Relaxed structures from a DFT study of these cases:
- a C dangling bond (backed by three Si) with added H near the interface of SiO2 on the polar faces of 4H-SiC (model 3)
- a C dangling bond (backed by three Si) near the interface of SiO2 on the polar faces of 4H-SiC (model 3)

They can include metastable forms and reference structures, such as a clean host or a free molecule. Learned potentials proposed many of the starting structures, and made any amorphous part.

A periodic cell (C91H7O62Si119, charge +1), relaxed in HSE06:
279
Lattice="11.0972 0 0 -0.4268 11.089 0 -0.2774 0.1456 26.3739" pbc="T T T"
C 4.118 4.492 0.601
C 3.274 7.491 0.58
C 8.031 0.793 0.671
C 5.026 1.529 0.702
C 1.964 2.176 0.743
C 10.124 3.017 0.724
C 7.131 3.765 0.676
C 5.507 9.652 0.678
C 0.039 0.057 0.75
C 9.292 5.968 0.787
C 6.311 6.711 0.759
C 0.335 8.182 0.789
C 8.511 8.982 0.811
C 2.413 10.413 0.829
C 1.172 5.225 1.108
Si 3.717 2.75 1.246
Si 9.764 1.258 1.278
Si 6.736 2.028 1.312
Si 8.839 4.243 1.324
Si 5.854 4.983 1.304
Si 2.938 5.766 1.275
Si 8.021 7.214 1.349
Si 5.02 7.951 1.301
Si 4.188 10.887 1.286
Si 0.711 3.434 1.363
Si -0.153 6.507 1.394
Si 2.032 8.663 1.378
Si 10.221 9.455 1.411
Si 7.174 10.187 1.367
Si 1.625 0.534 1.626
C 9.726 1.276 3.197
C 6.725 2.022 3.198
C 3.719 2.761 3.165
C 8.852 4.238 3.212
C 5.856 4.98 3.19
C 2.871 5.726 3.2
C 8.011 7.218 3.229
C 5.006 7.943 3.194
C 7.164 10.164 3.237
C 4.166 10.888 3.197
C 0.745 3.5 3.259
C -0.101 6.459 3.281
C 2.038 8.666 3.259
C 10.175 9.429 3.284
C 1.613 0.541 3.412
Si 6.299 0.298 3.85
Si 8.434 2.508 3.84
Si 5.436 3.254 3.823
Si 2.465 3.991 3.846
Si 7.573 5.476 3.841
Si 4.601 6.222 3.837
Si 3.345 1.045 3.892
Si 0.302 1.771 3.918
Si 10.55 4.733 3.877
Si 1.61 6.956 3.888
Si 9.706 7.713 3.891
Si 6.72 8.437 3.852
Si 3.742 9.172 3.865
Si 8.873 10.653 3.877
Si 0.765 9.885 3.952
C 6.3 0.293 5.737
C 8.435 2.512 5.731
C 5.44 3.255 5.715
C 2.461 3.999 5.736
C 7.575 5.475 5.729
C 4.583 6.216 5.724
C 6.719 8.427 5.738
C 3.329 1.045 5.77
C 0.319 1.787 5.787
C 10.57 4.74 5.758
C 1.61 6.952 5.767
C 9.717 7.696 5.771
C 3.737 9.174 5.753
C 0.76 9.901 5.817
C 8.868 10.647 5.761
Si 1.613 0.552 6.411
Si 9.708 1.284 6.388
Si 6.722 2.02 6.351
Si 3.743 2.771 6.375
Si 0.756 3.513 6.394
Si 8.858 4.242 6.362
Si 5.865 4.98 6.351
Si 2.887 5.721 6.383
Si -0.098 6.466 6.397
Si 8.002 7.199 6.372
Si 5.012 7.939 6.374
Si 2.041 8.673 6.418
Si 10.143 9.418 6.419
Si 7.154 10.148 6.373
Si 4.172 10.894 6.387
C 6.72 2.018 8.226
C 3.733 2.772 8.247
C 8.871 4.248 8.234
C 5.861 4.985 8.229
C 8.013 7.203 8.246
C 1.605 0.554 8.296
C 9.716 1.28 8.255
C 0.761 3.513 8.272
C 2.882 5.724 8.263
C -0.091 6.476 8.277
C 5.008 7.932 8.255
C 2.035 8.675 8.297
C 10.144 9.419 8.3
C 7.156 10.139 8.253
C 4.162 10.891 8.261
Si 7.155 3.752 8.833
Si 10.988 0.058 8.934
Si 8.007 0.781 8.862
Si 5.003 1.536 8.872
Si 2.041 2.283 8.922
Si 10.145 3.003 8.876
Si 4.152 4.488 8.889
Si 1.18 5.239 8.916
Si 9.298 5.979 8.882
Si 6.307 6.712 8.867
Si 3.306 7.439 8.925
Si 0.329 8.197 8.95
Si 8.442 8.915 8.922
Si 5.444 9.657 8.885
Si 2.458 10.402 8.92
C 8.002 0.769 10.727
C 4.992 1.535 10.748
C 10.147 2.993 10.747
C 7.16 3.755 10.69
C 6.316 6.716 10.737
C 10.981 0.067 10.836
C 2.044 2.291 10.822
C 4.143 4.49 10.775
C 1.175 5.244 10.807
C 9.317 5.985 10.759
C 3.297 7.434 10.827
C 8.454 8.905 10.828
C 5.441 9.65 10.763
C 2.453 10.408 10.807
C 0.335 8.212 10.861
Si 6.72 2.022 11.275
Si 8.879 4.248 11.304
Si 5.872 4.986 11.299
Si 1.604 0.562 11.437
Si 9.664 1.294 11.425
Si 0.737 3.518 11.409
Si 8.022 7.159 11.433
Si 5.022 7.919 11.387
Si 7.153 10.138 11.383
Si 4.17 10.892 11.389
Si 3.76 2.78 11.469
Si 2.87 5.704 11.475
Si -0.088 6.48 11.463
Si 2.049 8.699 11.493
Si 10.148 9.44 11.515
C 6.715 2.001 13.08
C 8.907 4.26 13.121
C 5.855 4.992 13.11
C 1.605 0.597 13.315
C 9.608 1.307 13.345
C 0.707 3.526 13.284
C 5.027 7.884 13.255
C 7.14 10.113 13.252
C 4.19 10.888 13.267
C 3.795 2.788 13.44
C 2.863 5.682 13.427
C -0.062 6.495 13.376
C 8.027 7.109 13.352
C 2.082 8.73 13.422
C 10.154 9.467 13.468
Si 6.325 0.337 13.763
Si 0.237 1.804 13.834
Si 8.28 2.661 13.846
Si 6.74 8.354 13.833
Si 3.36 1.03 13.912
Si 5.65 3.306 13.876
Si 10.511 4.768 13.883
Si 7.535 5.268 13.867
Si 4.632 6.142 13.856
Si 2.387 3.919 14.033
Si 1.65 7.004 14.031
Si 9.713 7.689 14.006
Si 3.858 9.166 13.957
Si 8.776 10.667 13.99
Si 0.807 10.002 14.062
C 7.162 3.735 15.087
O 6.453 0.56 15.375
O 0.087 1.88 15.443
O 3.421 0.848 15.532
O 10.204 4.841 15.51
O 4.854 5.933 15.464
H 9.694 7.661 15.487
O 6.71 8.25 15.455
O 4.235 9.143 15.583
O 8.458 10.681 15.62
O 2.047 3.642 15.66
O 1.771 7.208 15.664
O 1.013 10.256 15.704
H 7.164 3.729 16.171
Si 7.111 11.101 16.44
Si 1.011 2.659 16.508
Si 5.556 8.741 16.478
Si 2.394 0.179 16.587
Si 10.513 4.895 17.095
Si 4.708 6.045 17.06
Si 1.862 6.768 17.22
O 1.701 1.459 17.322
O 6.303 9.947 17.261
O 7.907 1.196 17.453
O 0.006 3.444 17.5
O 0.585 5.888 17.488
O 3.174 5.884 17.476
O 5.218 7.528 17.488
O 5.5 4.857 17.792
O 2.713 10.547 17.81
O 9.328 5.498 18.026
O 1.828 7.859 18.412
Si 7.601 1.659 18.946
O 7.033 3.168 18.996
Si 5.728 4.099 19.196
Si 9.625 6.284 19.439
O 10.515 7.655 19.425
Si 2.579 10.542 19.422
O 4.47 3.182 19.637
O 6.534 0.675 19.679
Si 0.914 8.227 19.71
O 8.996 1.592 19.767
O 1.16 9.835 19.836
O 3.829 9.626 19.917
O 8.177 6.708 19.992
O 3.066 0.946 20.066
O 6.004 5.216 20.329
O 10.399 5.194 20.373
O 5.869 7.869 20.501
Si 3.853 2.182 20.761
Si 6.777 6.562 20.766
Si 4.776 8.939 21.028
O 1.366 7.629 21.162
Si 6.284 0.597 21.286
Si 9.057 1.675 21.369
O 5.036 1.541 21.666
O 5.586 10.158 21.743
O 2.938 3.049 21.769
O 9.431 3.166 21.809
Si 10.352 4.483 21.816
O 10.128 0.648 22
O 7.612 1.223 21.972
O 3.818 8.135 22.045
O 2.797 5.702 22.097
O 7.121 6.398 22.348
Si 2.475 7.28 22.282
O 0.697 4.14 22.428
Si 2.293 4.256 22.614
O 9.633 5.51 22.815
O 8.768 9.629 23.27
Si 8.245 5.997 23.419
Si 9.508 11.058 23.439
O 2.035 7.593 23.856
O -0.121 11.04 24.118
O 2.687 4.202 24.21
O 8.672 7.272 24.301
Si 8.079 8.737 24.425
O 9.034 0.811 24.476
O 7.709 4.955 24.508
O 6.473 8.639 24.542
O 5.254 4.081 24.627
O 7.18 2.445 24.668
O 3.976 9.108 24.695
O 5.953 11.121 24.682
O 4.097 6.396 24.773
Si 3.187 7.726 25.029
Si 3.908 4.813 25.095
Si 7.599 0.998 25.186
Si 6.748 3.878 25.192
Si 5.395 9.685 25.194
Si 0.822 0.394 25.565
O 1.365 1.967 25.73
O 8.567 9.409 25.807
O 1.745 10.557 25.801
H 4.754 1.658 25.978
H 9.889 3.179 26.001
H 6.054 6.86 26.039
H 9.045 6.148 26.071
H 0.044 8.334 26.067
